BaO6SrTa2 (Amm2), under 8 GPa pressure; PET-OMat-S (machine-learned potential); average volume per atom: 13.0 Å³ per atom
HgS3Zn2 (P3m1), (0001) biaxial strain, ε = -1%; PET-MAD-S 1.6 (machine-learned potential); average volume per atom: 21.3 Å³ per atom
Ba2O9SrTi3 (P4/mmm), uniaxial strain ∥ [001]: -1%; HSE06; calculated min. direct gap: 3.329 eV
MgSnN2 (R3m), +2% biaxial strain in the (11-20) plane; PBEsol (remark: without LO-TO splitting); highest phonon wavenumber at q = 0 (without LO–TO splitting): 647 cm^-1
Ge2PbSn (P-4m2), (110) biaxial strain, ε = -0.5%; PW91; energy relative to the unstrained structure: 0.266 meV per atom; average in-plane stress (σxx + σyy)/2 (tensile > 0): -0.301 GPa
Ni9SbSn2 (I4/mmm), uniaxial strain ∥ [100]: +3%; LDA (remark: doubtful: the average over energy may be far from the value at the Fermi level itself, and can even change the other way); density of electronic states g(E) within roughly 0.4 eV on either side of the Fermi level: 0.904 states/eV per atom
WC-type CTa; PBEsol; density of electronic states g(E) within roughly 0.2 eV on either side of the Fermi level: 0.806 states/eV per atom; average Fermi velocity: 3.766 10⁵ m/s
WSeTe (P63mc), +1.5% biaxial strain in the (0001) plane, other dimensions held; rev-vdW-DF2; calculated min. direct gap: 1.213 eV
Al2As3Ga (Cmcm), under 6 GPa pressure; PBEsol; density of electronic states g(E) within roughly 0.4 eV on either side of the Fermi level: 0.379 states/eV per atom
IMg2P (R3m); PBE+D3; compression modulus: 27 GPa
BN, two-dimensional (2D) nanosheet, +1% in-plane biaxial strain; PBEsol; VBM depth below vacuum: 5.93 eV
CuS3Ta (Pnma), (001) biaxial strain, ε = +0.5%; r2SCAN; d_max from S to its first coordination shell: 2.749 Å; lattice strain Δd/d0 of the (001) planes: -0.574 %
KGaSTe (R3m); PET-MAD-S 1.6+D3(BJ) (machine-learned potential); compression modulus: 28 GPa
Hf3Se10Zr2 (P-3m1), (0001) biaxial strain, ε = +0.5%; PBE+D3(BJ); frequency of the lowest Γ-point optical mode (negative values denote imaginary frequencies): 14.26 cm^-1
PdNi (R-3m); PBE; density of electronic states g(E) within roughly 0.4 eV on either side of the Fermi level: 1.436 states/eV per atom; DOS spin polarization near EF: -64.50 %; highest spin magnetic moment among all atomic sites: 0.824 μB
MoN2Ta (P-3m1); PBEsol; average volume per atom: 10.2 Å³ per atom